## lithium hexafluoroplatinate(IV) in P42/mnm, (001)-plane biaxial strain: +1%
mBJ results
remark: doubtful
hole mass (harmonic mean over directions): 9.257 m_e

## ordered In0.4Ga0.4Al0.2N in C222
GGA-PBE results
remark: doubtful
hole mass (harmonic mean over directions): 0.275 m_e

## HgCsSbSe3 in Cmc21
LDA results
hole mass (harmonic mean over directions): 0.444 m_e

## CdZn5S6 in P3m1, at 1.5 GPa
PBE+D3(BJ) results
hole mass (harmonic mean over directions): 0.608 m_e

## K3ScCl6 in Fm-3m
GGA-PBEsol results
remark: doubtful
hole mass (harmonic mean over directions): 2.100 m_e

## Ga3AlP4 in Amm2
PBEsol+D3 results
hole mass (harmonic mean over directions): 0.223 m_e

## Al3B5N8 in Pmm2
rev-vdW-DF2 results
remark: doubtful
hole mass (harmonic mean over directions): 1.101 m_e

## ordered Cd2P3I0.5Cl0.5 in C2
GGA-PBE results
hole mass (harmonic mean over directions): 0.519 m_e

## ordered Hf0.25Zr0.5Ti0.25O2 in I-42m, ε_[100] = -3%, uniaxial
mBJ results
hole mass (harmonic mean over directions): 1.998 m_e

## TiSn3S4Se4 in P-3m1
LDA results
remark: doubtful: the gap is so narrow that the bands may be inverted
hole mass (harmonic mean over directions): 0.554 m_e

## Lu2La2N3F3 in Pm
GGA-PBEsol results
hole mass (harmonic mean over directions): 1.140 m_e

## ordered Mg0.5Zn0.5SnO3 in Pm, ε_[010] = +0.5%, uniaxial
GGA-PBEsol results
remark: doubtful
hole mass (harmonic mean over directions): 0.701 m_e

## BaTeF6 in Fdd2, uniaxial [010] strain of +2%, laterally clamped
GGA-PBEsol results
remark: doubtful
hole mass (harmonic mean over directions): 4.825 m_e

## PbCu2O2 in C2/c, (010)-plane biaxial strain: -0.75%
LDA results
remark: doubtful
hole mass (harmonic mean over directions): 1.254 m_e

## CdCaC2O6 in R-3
WC results
hole mass (harmonic mean over directions): 2.086 m_e

## ordered Cd0.6Zn0.2Hg0.2Se0.2Te0.8 in C222
rSCAN results
hole mass (harmonic mean over directions): 0.160 m_e

## SnTiCa2O6 in P4/mmm
GGA-PBEsol results
remark: doubtful
hole mass (harmonic mean over directions): 1.125 m_e

## Al2GaBN4 in Pmm2, at 8 GPa
rev-vdW-DF2 results
hole mass (harmonic mean over directions): 1.111 m_e

## SnTeO4 in Cmmm
GGA-PBEsol results
hole mass (harmonic mean over directions): 0.605 m_e
shear modulus (Hill average): 65.94 GPa
Young's modulus (Hill average): 175.4 GPa

## SnZrPb2O6 in Amm2, (001)-plane biaxial strain: +2%
GGA-PBE results
remark: doubtful
hole mass (harmonic mean over directions): 1.671 m_e

## InBN2 in P3m1
GGA-PBE results
hole mass (harmonic mean over directions): 0.357 m_e

## Cd7S6Se in R3m, (0001)-plane biaxial strain: -0.5%
GGA-PBE results
hole mass (harmonic mean over directions): 0.367 m_e
energy relative to the unstrained cell: 0.539 meV/atom
mean in-plane stress, positive in tension: -0.461 GPa

## CuLiAg2Lu4S8 in Cm, (001)-plane biaxial strain: -0.75%
GGA-PBEsol results
hole mass (harmonic mean over directions): 0.521 m_e
energy relative to the unstrained cell: 0.992 meV/atom
mean in-plane stress, positive in tension: -0.978 GPa

## ordered NaCl0.6Br0.4 in Immm
PBE+rVV10L+U results
hole mass (harmonic mean over directions): 1.281 m_e

## rosiaite-type lead metaantimonate, (10-10)-plane biaxial strain: +1.6%
r²SCAN+rVV10+SOC results
hole mass (harmonic mean over directions): 0.669 m_e
energy relative to the unstrained cell: 3.856 meV/atom
mean in-plane stress, positive in tension: 2.623 GPa

## ilmenite cadmium titanate in R-3
LDA results
remark: doubtful
hole mass (harmonic mean over directions): 1.642 m_e

## CSi2O6 in C222
GGA-PBEsol results
remark: doubtful
hole mass (harmonic mean over directions): 2.368 m_e

## Au2IBr in I41md
PBEsol+D3(BJ) results
hole mass (harmonic mean over directions): 1.016 m_e

## In2Ba3O6 in I4/mmm, (100)-plane biaxial strain: -2.4%, cell clamped out of plane
LDA results
hole mass (harmonic mean over directions): 0.908 m_e

## ordered In0.8Ga0.2P in Imm2, ε_[001] = +1.5%, uniaxial
GGA-PBE results
hole mass (harmonic mean over directions): 0.092 m_e
energy relative to the unstrained cell: 1.099 meV/atom
uniaxial stress, positive in tension: 0.940 GPa

## PbCdTe2 in P3m1
GGA-PBE results
hole mass (harmonic mean over directions): 0.520 m_e

## K2PtC2 in P-3m1, +3.6% shear strain between [11-20] and [1-100]
GGA-PBE results
remark: doubtful
hole mass (harmonic mean over directions): 0.488 m_e